Simulation summary

| crystal | case | functional | remark | hopping distance for the barrier crossing [Å] | largest net atomic displacement in the glass network on barrier crossing [Å] | Em of that single hop from its higher-energy site (coarser settings) [eV] | energy barrier for that single jump from its lower-energy side at coarser settings [eV] |
|---|---|---|---|---|---|---|---|
| non-crystalline MgSiO₃ | one Kr atom, at one cell's bottleneck, in a ring of 3 Mg, 3 Si and 6 O atoms, centred 1.19 Å from the nearest atom of the undisturbed glass, closest contact Kr to Mg 2.59 Å | r²SCAN+rVV10 | a learned potential made the glass; bonds of the glass change; a lower path may be missing | 2.2 | 1.4 | 0.26 | 0.65 |